Computed values

Compound & Space group & Case & Method & Result \\
\hline
GaPSe4 & P-42c & under an applied pressure of 0.5 GPa & HSE06+D3 & lowest optical phonon frequency at Γ (imaginary shown as negative) 40.76 cm⁻¹ \\
Mg6HgS6Se & R3m & - & DFT-r2SCAN & lowest optical phonon frequency at Γ (imaginary shown as negative) 22.23 cm⁻¹ \\
In5PAs2Sb2 & Imm2 & sheared by +3.6% between the [100] and [001] axes & PET-MAD-S 1.6 (machine-learned potential) & lowest optical phonon frequency at Γ (imaginary shown as negative) 40.29 cm⁻¹ \\
MgInGa4S8 & F-43m & - & DFT-HSE06 & lowest optical phonon frequency at Γ (imaginary shown as negative) 68.94 cm⁻¹ \\
La3CoSn & Pm-3m & +1.6% biaxial strain in the (111) plane, other dimensions held & DFT-HSE06 & lowest optical phonon frequency at Γ (imaginary shown as negative) 65.35 cm⁻¹ \\
hcp Ti & - & sheared by +4.5% between the [11-20] and [1-100] axes & MEAM (force field) & lowest optical phonon frequency at Γ (imaginary shown as negative) 171.4 cm⁻¹ \\
Hg2Pb5S4Se3 & R3m & - & PET-OMat-S (machine-learned potential) & lowest optical phonon frequency at Γ (imaginary shown as negative) -44.19 cm⁻¹ \\
Ba2Ir2RhAuB4 & C222 & - & DFT-HSE06 & lowest optical phonon frequency at Γ (imaginary shown as negative) 71.46 cm⁻¹ \\
CaVB4 & P6/mmm & - & SevenNet-0 (machine-learned potential) & lowest optical phonon frequency at Γ (imaginary shown as negative) 176.6 cm⁻¹ \\
Lu2GaTe & R-3m & - & DFT-PBEsol & lowest optical phonon frequency at Γ (imaginary shown as negative) 91.60 cm⁻¹; ρab (phonon-limited, 300 K) 29.86 micro-ohm cm; phonon-limited resistivity along the c axis at room temperature 58.49 micro-ohm cm; λep 0.364; average distance an electron travels between collisions at room temperature 7.298 nm \\
FePt2Ni & P4/mmm & (001) in-plane biaxial strain of +1% & DFT-r2SCAN & lowest optical phonon frequency at Γ (imaginary shown as negative) 102.4 cm⁻¹ \\
MgRuO4 & Pnc2 & (001) in-plane biaxial strain of -0.8% & SevenNet-0 (machine-learned potential) & lowest optical phonon frequency at Γ (imaginary shown as negative) 131.1 cm⁻¹ \\
AgZnVO4 & I-4 & (100) in-plane biaxial strain of -0.8% & HISS & lowest optical phonon frequency at Γ (imaginary shown as negative) 68.55 cm⁻¹ \\
SnBi2Te4 & R-3m & - & rVV10 & lowest optical phonon frequency at Γ (imaginary shown as negative) 28.70 cm⁻¹ \\
SiGe4 & R3m & - & DFT-r2SCAN & lowest optical phonon frequency at Γ (imaginary shown as negative) 51.63 cm⁻¹; mean κ_lat (T = 300 K) 43.90 W/m-K; phonon thermal conductivity perpendicular to the c-axis at room temperature 49.94 W/m-K; average κL at room temperature (isotopically pure) 51.05 W/m-K \\
ScMo5 & C2/m & +0.75% biaxial strain in the (001) plane & DFT-r2SCAN & lowest optical phonon frequency at Γ (imaginary shown as negative) 141.3 cm⁻¹ \\